compound	symmetry	theory	largest long-lived d-shell local moment in the paramagnetic state [Bohr magnetons]	max. instantaneous d moment [Bohr magnetons]	quasiparticle mass enhancement
Zr2TiZn	P42/mmc	PBEsol+DMFT	0.320	1.717	1.146